Simulation summary

amorphous In-Ga-Zn oxide (In:Ga:Zn = 2:1:3), H atom (neighbours Zn at 1.61 Å (which has 3 O), Zn at 1.80 Å (3 O); nearest O at 2.65 and 2.66 Å) at an O vacancy holding one H (charge -1; as H on metal; the missing O was bonded to 2 In and 2 Zn; nearest metals Zn at 1.5 Å, In at 1.7 Å, Zn at 2.1 Å, In at 2.5 Å and In at 3.5 Å) by LAK on r2SCAN geometries (remark: such values missed their lab check, which had only other elements; a learned potential made the glass; it may ionize in a larger cell; metals trap two of the electrons, and in HSE06 such forms are almost never as stable as charge +1) -> ²H quadrupole coupling constant C_Q 0.057 MHz, quadrupolar asymmetry parameter ηQ 0.51
amorphous In-Ga-Zn oxide (In:Ga:Zn = 3:2:1), H atom (of a hydroxyl; nearest O at 0.969 and 2.05 Å; its O has Zn at 2.03 Å (which has 4 O), In at 2.23 Å (5 O), In at 2.24 Å (6 O)) at interstitial H (charge +1; as a hydroxyl; nearest metals Zn at 2.3 Å, In at 2.4 Å, In at 2.6 Å, In at 2.7 Å and In at 3.5 Å) by HSE06 on r2SCAN geometries (remark: such values missed their lab check, which had only other elements; a learned potential made the glass) -> ²H quadrupole coupling constant C_Q 0.287 MHz, quadrupolar asymmetry parameter ηQ 0.02